Rb$_4$Te$_3$Se (#6), lattice parameters set to Cs$_4$Te$_3$Se values by PBEsol -> calculated smallest direct gap 0.869 eV